DFT results

Co5Pt3Ni2 in P4/mmm
functional: PBEsol
net moment: 1.11 μB per atom

Co6Zn2BN in P4/mmm
functional: PBE
net moment: 0.29 μB per atom

KLaFeTaO6 in P4mm, on the lattice of KLaAlTaO6
functional: r²SCAN+rVV10
net moment: 0.47 μB per atom

MnZnTe2 in P-4m2
functional: PBEsol
remark: not the ground state
net moment: 1.24 μB per atom

Sr3MnAlO6 in C2/c
functional: PBE+U
net moment: 0.36 μB per atom

Rb2MoHgF6 in Fm-3m, cubic
functional: PBEsol
net moment: 0.20 μB per atom

W2CrO9 in P4/mmm, tetragonal, using the W2MoO9 cell parameters
functional: PBE
net moment: 0.00 μB per atom

CdCr4O7 in C2/c, monoclinic
functional: r2SCAN
net moment: 1.00 μB per atom

K2OsCl5Br in I4mm, tetragonal
functional: PBEsol
net moment: 0.22 μB per atom

HfV4S5Se5 in P3m1, trigonal, at a pressure of 1 GPa
functional: vdW-DF-cx
net moment: 0.18 μB per atom

Ba2Mn2Sb2O in P63/mmc, hexagonal
functional: PBEsol
remark: not the ground state
net moment: 1.37 μB per atom

hexagonal Mn5Si3 in P63/mcm, hexagonal
functional: WC
net moment: 1.45 μB per atom

IrCoAl2 in P4/mmm, tetragonal, +1.2% axial strain in the [001] direction
functional: PBEsol
net moment: 0.03 μB per atom

Ca2FeO3Cl, freestanding sheet
functional: r2SCAN
net moment: 0.67 μB per atom

BaMoP2O8 in C2/m, monoclinic, -1% biaxial strain parallel to (001)
functional: PBEsol
net moment: 0.17 μB per atom

TaNb2WCo8 in R3m, rhombohedral, ferromagnetic
functional: LAK
net moment: 1.32 μB per atom

CrVS4 in P2/m
functional: PBE+D3(BJ)
net moment: 0.00 μB per atom

LuFeB4 in Pbam, orthorhombic
functional: PBE
net moment: 0.00 μB per atom

EuMnCoAs2 in I-4m2, tetragonal, -1.2% axial strain in the [110] direction
functional: PBEsol
net moment: 1.39 μB per atom

Ru3Ir2Co in P-3m1, trigonal, +0.75% axial strain in the [0001] direction
functional: r2SCAN
net moment: 0.38 μB per atom

Ba2TiRuO6 in P4/mmm, tetragonal
functional: HSE06
remark: doubtful
net moment: 0.01 μB per atom

SbFeCTe in Pmn21, orthorhombic, using the RuFeCTe cell parameters
functional: revPBE
net moment: 0.00 μB per atom

ordered Ru3Ge0.5Sn0.5 in R-3m, rhombohedral
functional: LDA
net moment: 0.14 μB per atom

ZrCu3O4 in P2/m, monoclinic, at a pressure of 1.5 GPa
functional: HSE06
net moment: 0.12 μB per atom